Calculated properties

When defect chalcopyrite ZnGa2Se4 (space group I-4) is calculated with HSE06 with spin-orbit coupling where it matters, over all directions, the mean electron mass is 0.18 electron masses.

When orthorhombic Ti3O3N2 (space group Cmcm) is calculated with r2SCAN, without spin-orbit coupling, over all directions, the mean electron mass is 1.14 electron masses.

We ran HSE06 with spin-orbit coupling where it matters, over all directions on Si and found that its mean electron mass is 0.27 electron masses. In the lab, it shows an electron mass of 0.26 m_e (298 K).

We ran HSE06 with spin-orbit coupling where it matters, over all directions on orthorhombic GaZn2O2N (space group Cmc2_1) and found that its mean electron mass is 0.24 electron masses.

When BiAl(BO3)2 (space group R-3) is calculated with HSE06 with spin-orbit coupling where it matters, over all directions, the mean electron mass is 4.08 electron masses.

When tetragonal In5AgTe8 (space group P-42m) is calculated with HSE06 with spin-orbit coupling where it matters, over all directions, the mean electron mass is 0.13 electron masses.

We ran r2SCAN, without spin-orbit coupling, over all directions on MgPo (space group F-43m) and found that its mean electron mass is 0.12 electron masses.

We ran r2SCAN+rVV10, without spin-orbit coupling, over all directions on cubic Sr3BaO4 (space group Pm-3m) and found that its mean electron mass is 0.52 electron masses.